Simulation summary

Q: What does r²SCAN+rVV10 give for single Cd atom on freestanding 1H-MoSe₂ monolayer with an Se divacancy formed by removing the top and bottom Se atoms of one column (as adsorbed)?
A: The net atomic charge of Cd from Bader analysis is 0.26 e, the μ_Cd (Hirshfeld) is 0.59 μB, the total magnetisation is 2 μB and the shortest Cd–Mo distance d_min is 3.03 Å.